First-principles data

We ran r2SCAN+U on VSiO3 in C2/c (at 600 K) and found that its κ_L along a in a single 100 nm grain is 5.9 W/(m K), its intragranular κ_lat along the b axis (grain size 100 nm) is 5.2 W/(m K) and its lattice thermal conductivity κ_L of an individual 100 nm crystallite along the c axis is 8.2 W/(m K).